Computed values

Task: estimate the r²SCAN+rVV10//rev-vdW-DF2 result for the elementary step CH₃CH(CH₃)OH* → CH₃C(CH₃)OH* + H* on Ru(0001) precovered with 1.9 cyclopentadienyl groups per nm² (1.59 nm² cell) (remark: the same calculation in rev-vdW-DF2 missed its lab check on clean surfaces' barriers; the clean surface's cell may differ in width).
Answer: energy of the transition state less that on the clean surface, both relative to the gas 0.41 eV